Simulation summary

hexagonal K<sub>6</sub>HgSe<sub>4</sub> (P6<sub>3</sub>mc, hexagonal) by r2SCAN+rVV10 => ρ<sub>calc</sub> 3.45 g/cm^3, ΔE vs. competing phases -38 meV/atom, cohesive energy 2.75 eV per atom [measured: density 3.4 g/cm³ (hexagonal, directly measured density)]
tetragonal Li<sub>2</sub>HgCl<sub>4</sub> (I-42m, tetragonal) by GGA-PBEsol => ρ<sub>calc</sub> 3.45 g/cm^3
orthorhombic ordered Rb<sub>0.8</sub>K<sub>1.2</sub>TlCl<sub>3</sub> (Immm, orthorhombic) by r2SCAN+rVV10 => ρ<sub>calc</sub> 3.66 g/cm^3, ΔE vs. competing phases 16 meV/atom, cohesive energy 3.26 eV per atom
monoclinic YC (C2/m, monoclinic) by r2SCAN+rVV10 => ρ<sub>calc</sub> 4.30 g/cm^3, ΔE vs. competing phases 90 meV/atom, cohesive energy 6.41 eV per atom, density of states at the Fermi level 0.40 per eV per atom